Q: What does r2SCAN give for SrIn$_3$Ga in I4mm?
A: The Ga quadrupolar coupling magnitude is 8.42 MHz and the highest Ga NQR frequency is 4.21 MHz.

Task: estimate the r2SCAN result for Zr$_2$Pd$_3$Zn$_2$ in C2/m.
Answer: Zn quadrupolar coupling magnitude 11.5 MHz and highest Zn NQR frequency 3.44 MHz

Task: estimate the r2SCAN result for Bi$_2$MgInO$_6$ in R3.
Answer: In quadrupolar coupling magnitude 61.9 MHz and highest In NQR frequency 10.3 MHz

Q: What does r2SCAN give for MoAlGe in P3$_2$12?
A: The Al quadrupolar coupling magnitude is 8.34 MHz, the highest Al NQR frequency is 2.47 MHz, the principal EFG component V$_{zz}$ at the Ge site is -5.61 ×10²¹ V/m², the asymmetry parameter η of the Ge EFG tensor is 0.04, the Ge quadrupolar coupling magnitude is 26.6 MHz and the highest Ge NQR frequency is 4.43 MHz.

Task: estimate the r2SCAN result for LiAlS$_2$ in Pna2$_1$.
Answer: Al quadrupolar coupling magnitude 0.596 MHz and highest Al NQR frequency 0.173 MHz

Task: estimate the r2SCAN result for ZrZnIn in C2/m.
Answer: Zn quadrupolar coupling magnitude 9.76 MHz, highest Zn NQR frequency 2.68 MHz, principal EFG component V$_{zz}$ at the In site 10.7 ×10²¹ V/m², asymmetry parameter η of the In EFG tensor 0.64, In quadrupolar coupling magnitude 199 MHz and highest In NQR frequency 32.0 MHz

Q: What does r²SCAN+rVV10 give for RbLuGeSe$_3$ in P2$_1$/m?
A: The Lu quadrupolar coupling magnitude is 79.5 MHz, the highest Lu NQR frequency is 16.1 MHz, the principal EFG component V$_{zz}$ at the Ge site is -7.98 ×10²¹ V/m², the asymmetry parameter η of the Ge EFG tensor is 0.34, the Ge quadrupolar coupling magnitude is 37.8 MHz and the highest Ge NQR frequency is 6.25 MHz.

Task: estimate the r2SCAN result for SrCu$_3$Ge in P4/nmm.
Answer: Ge quadrupolar coupling magnitude 18.3 MHz and highest Ge NQR frequency 3.05 MHz

Task: estimate the r2SCAN result for NiPt$_3$Al in Cmcm.
Answer: Al quadrupolar coupling magnitude 2.63 MHz and highest Al NQR frequency 0.763 MHz

Task: estimate the r2SCAN result for ScRh$_3$Ge$_2$ in P6$_3$/mmc.
Answer: Ge quadrupolar coupling magnitude 38.3 MHz and highest Ge NQR frequency 6.38 MHz

Task: estimate the r2SCAN result for Y$_6$MgIn in P4/mmm.
Answer: In quadrupolar coupling magnitude 16.0 MHz and highest In NQR frequency 2.66 MHz

Task: estimate the r²SCAN+U result for BaCoNbO$_5$ in C2/c.
Answer: Co quadrupolar coupling magnitude 146 MHz, highest Co NQR frequency 30.1 MHz, principal EFG component V$_{zz}$ at the Nb site 6.73 ×10²¹ V/m², asymmetry parameter η of the Nb EFG tensor 0.80, Nb quadrupolar coupling magnitude 52.1 MHz and highest Nb NQR frequency 8.22 MHz